According to MACE-MPA-0 (machine-learned potential), RuCoPbO<sub>6</sub> (space group No. 149) (at 8 GPa) has a lowest q = 0 optical phonon frequency ν<sub>opt</sub> (minus sign if imaginary) of 65.02 cm⁻¹.
According to PET-MAD-S 1.6 (machine-learned potential), InAl<sub>2</sub>GaAsBi<sub>3</sub> (space group No. 6) (at 2 GPa) has a lowest q = 0 optical phonon frequency ν<sub>opt</sub> (minus sign if imaginary) of 23.38 cm⁻¹.
At the DFT-PBEsol level, ordered Hf<sub>0.75</sub>Zr<sub>0.25</sub>O<sub>2</sub> (space group No. 10) shows a lowest q = 0 optical phonon frequency ν<sub>opt</sub> (minus sign if imaginary) of 77.03 cm⁻¹, an average high-frequency dielectric constant of 4.879, an average lattice thermal conductivity at 300 K of 15.46 W/(m K), an isotopically pure lattice thermal conductivity κ<sub>pure</sub> at 300 K, averaged over x, y and z of 15.56 W/(m K) and an isotropically averaged refractive index n(λ → ∞) of 2.209.
According to DFT-PBEsol, ordered Na<sub>0.5</sub>Li<sub>0.5</sub>ScTe<sub>2</sub> (space group No. 82) has a lowest q = 0 optical phonon frequency ν<sub>opt</sub> (minus sign if imaginary) of 33.76 cm⁻¹, an average high-frequency dielectric constant of 5.666, an isotropically averaged refractive index n(λ → ∞) of 2.380 and an extraordinary minus ordinary refractive index of 0.027.
According to DFT-PBEsol, AgIn<sub>2</sub>PSe<sub>2</sub> (space group No. 119) (-0.5% biaxial strain in the (001) plane) has a lowest q = 0 optical phonon frequency ν<sub>opt</sub> (minus sign if imaginary) of 30.59 cm⁻¹.
According to MACE-MPA-0 (machine-learned potential), NbCo<sub>4</sub>Al (space group No. 216) (-0.75% uniaxial strain along [001]) has a lowest q = 0 optical phonon frequency ν<sub>opt</sub> (minus sign if imaginary) of 17.77 cm⁻¹.
At the DFT-PBEsol level, MoAg (space group P21/m) shows a lowest q = 0 optical phonon frequency ν<sub>opt</sub> (minus sign if imaginary) of 98.14 cm⁻¹, an electron-phonon mass enhancement parameter λ of 0.369 and an electronic mean free path at T = 300 K of 7.515 nm.
According to HSE06+D3(BJ), BaS<sub>2</sub>O<sub>6</sub> (space group No. 146) has a lowest q = 0 optical phonon frequency ν<sub>opt</sub> (minus sign if imaginary) of 65.58 cm⁻¹.
According to DFT-HSE06, ordered Mg<sub>0.125</sub>Cd<sub>0.875</sub>S<sub>0.125</sub>Se<sub>0.875</sub> (space group No. 156) (-1% biaxial strain in the (0001) plane) has a lowest q = 0 optical phonon frequency ν<sub>opt</sub> (minus sign if imaginary) of 18.01 cm⁻¹.
According to PET-MAD-S 1.6 (machine-learned potential), CuCd<sub>2</sub>GaS<sub>4</sub> (space group No. 82) has a lowest q = 0 optical phonon frequency ν<sub>opt</sub> (minus sign if imaginary) of 60.91 cm⁻¹.
At the DFT-PBEsol level, Ti<sub>4</sub>AgAl<sub>5</sub> (space group No. 123) shows a lowest q = 0 optical phonon frequency ν<sub>opt</sub> (minus sign if imaginary) of 64.81 cm⁻¹, a phonon resistivity ρ<sub>ph</sub> perpendicular to c at T = 300 K of 23.60 μΩ-cm, a c-axis ρ<sub>e</sub>-ph at 300 K of 58.30 μΩ-cm, an electron-phonon mass enhancement parameter λ of 0.417 and an electronic mean free path at T = 300 K of 4.398 nm.
At the SevenNet-l3i5 (machine-learned potential) level, HfZr<sub>2</sub> (space group No. 191) (-0.5% biaxial strain in the (0001) plane) shows a lowest q = 0 optical phonon frequency ν<sub>opt</sub> (minus sign if imaginary) of 35.06 cm⁻¹.
According to r2SCAN+D3(BJ), lutetium niobate (space group No. 216) has a lowest q = 0 optical phonon frequency ν<sub>opt</sub> (minus sign if imaginary) of 36.71 cm⁻¹, an average high-frequency dielectric constant of 2.265, an isotropically averaged refractive index n(λ → ∞) of 1.505 and an extraordinary minus ordinary refractive index of 0.000.
According to optB88-vdW, ZrAuCd<sub>2</sub> (space group No. 123) has a lowest q = 0 optical phonon frequency ν<sub>opt</sub> (minus sign if imaginary) of 60.02 cm⁻¹.
At the HSE06+D3(BJ) level, Zr2PtS3Se3 (space group P3m1) shows a lowest q = 0 optical phonon frequency ν<sub>opt</sub> (minus sign if imaginary) of 31.56 cm⁻¹.
According to DFT-r2SCAN, CsRbTlInO<sub>4</sub> (space group No. 10) has a lowest q = 0 optical phonon frequency ν<sub>opt</sub> (minus sign if imaginary) of 60.86 cm⁻¹, an average high-frequency dielectric constant of 4.423 and an isotropically averaged refractive index n(λ → ∞) of 2.103.